Formula & System & Method & Remark & per-cell infrared absorption intensity for light polarized normal to the surface [km/mol] \\
\hline
α-cristobalite SiO$_2$(101) with a single-silanol density of 4.9 nm⁻² & band of the rock of CH3 bonded to Si (mixed with the antisymmetric Si-C stretch of CH3 bonded to Si; the 3rd highest in wavenumber of 3 such; 2 modes per cell) at the reacting site before the step O-SiMe3* + AlMe2(OiPr) → O-AlMe(OiPr)* + SiMe4 (earlier: SiMe3(NMe2) binds at O-H and loses NMe2 as HNMe2), 1.6 nm² surface cell & rev-vdW-DF2 & not checked against measurements & 0.5 \\